DFT results

When a dilute Cu solute in Hf3N2 (Immm, No. 71) is calculated with r2SCAN meta-GGA, the Cu solution energy E_sol is 2.44 eV, the enthalpy of solution of Cu at saturation is 2.94 eV, the relaxation volume of the Cu solute is 13.4 Å³ and the heat of solution at saturation minus that from the element is 0.50 eV.

When the (112) surface of LaCo2AsN (Cmcm) is calculated with PET-MAD, the machine learning force field (MLFF) energy of nondissociative NH3 adsorption at MLFF-relaxed geometries is -0.94 eV.

When Ba2Sr4C9 (C2/m, No. 12) is calculated with r2SCAN meta-GGA, the mean atomic volume is 18.4 Å^3/atom.

We ran r2SCAN+rVV10 on NaBi3O3SICl (Pmma, No. 51) and found that its bulk modulus K is 38 GPa.